Calculations on a slab cut parallel to the (001) plane of Co (≈10-Å-thick layer) with DFT (r2SCAN) yield a magnetic moment of 1.9 μB per atom.

Calculations on the (11-20) surface of CdMnTe2 [P-3m1] (8.5 Å thick film) with HSEsol yield a magnetic moment of 1.2 μB per atom.

With DFT-PBEsol, we obtain for the (110) surface of CoMn2Ni [P4/mmm] (6.1 Å thick film) a magnetic moment of 2.1 μB per atom.

With DFT-PBE, we obtain for the (110) surface of CoMnPd2 [Pmmm] (4.4 Å thick film) a magnetic moment of 1.7 μB per atom.